{"formula": "(100)-oriented PdSr3Li surface", "sg": "P-1", "xc": "r²SCAN", "surface energy γ [J m-2]": 0.37}